First-principles data

reaction Ru(EtCp)2* → Ru(EtCp)* + (EtCp)* on Ru(10-15) precovered with 1.2 (EtCp) per nm², 1.69 nm² cell by optB88-vdW//rev-vdW-DF2 (remark: the same calculation in rev-vdW-DF2 missed its lab check on clean surfaces' barriers; an adsorbed state may be short-lived) => activation energy (E_a) relative to the adsorbed reactant state 0.05 eV
CN* → C* + N* on Mo(111) by optB88-vdW//rev-vdW-DF2 (remark: the same calculation in rev-vdW-DF2 missed its lab check) => activation energy (E_a) relative to the adsorbed reactant state 0.79 eV